DFT results

[GW (G0W0@PBE)] CdZnS2 (P-4m2), on the lattice of CdZnSe2: computed band gap E_g = 1.9 eV
[HSE06@PBE] ordered BiSbSe1.5S0.5Te (Pm), +0.75% [100]/[010] shear strain: computed band gap E_g = 0.9 eV
[DFT (PBEsol)] IrPtSi2 (Pmn2_1), -0.75% axial strain in the [010] direction: computed band gap E_g = 0.0 eV
[HSE06@PBE] YLuAl2O6 (I-42m): computed band gap E_g = 5.7 eV
[vdW-DF-cx] CrAuO2 (R-3m), at 10 GPa: computed band gap E_g = 0.3 eV
[WC] lanthanum copper oxysulfide (LaCuOS) (P4/nmm), +1.5% axial strain in the [110] direction: computed band gap E_g = 1.5 eV [observed: unstrained LaCuOS (tetragonal, P4/nmm): band gap 3.14 eV (direct)]
[r2SCAN+rVV10] WNbP2Br2 (P-6m2), biaxially strained by +0.8% in the (0001) plane: computed band gap E_g = 0.0 eV
[B3LYP] titanium orthosilicate (TiSiO4) (F-43m), in the unit cell of SnSiO4: computed band gap E_g = 5.5 eV